Calculated properties

formula, symmetry, method, calculated energy gap [eV]
Y2CoGa8, P4/mmm, DFT-r2SCAN, 0.00
KTlO, C2/m, DD-r2SCANH with spin-orbit coupling, 2.55